First-principles data

r²SCAN+rVV10 predicts that the reaction Si-H* + BuSH → Si-SBu* + H2 (BuSH = butanethiol) on α-cristobalite SiO2(101) with 4.9 Si-H per nm² (1.63 nm² cell) has a r(S–Si) for the bond formed, product structure of 2.11 Å.

r²SCAN+rVV10 predicts that the reaction Si-H* + BuSH → Si-SBu* + H2 (BuSH = butanethiol) on Si(110) slab with one H adsorbed on each Si atom of the top layer (1.25 nm² of surface per supercell) has a r(S–Si) for the bond formed, product structure of 2.15 Å.